Computed values

Ga2SnTe in I-42d, gap: HSE06, wavelength: 193, thickness: 500 by r2SCAN+rVV10 with independent particles and HSE06's gap -> difference in optical absorption threshold between polarizations 0.05 eV, linear absorption coefficient at a wavelength of 193 nm 159.46 per μm, theoretical maximum solar cell efficiency for a film 500 nm thick 21.0 %, ion-clamped dielectric constant within the independent-particle approximation (IPA) 14.61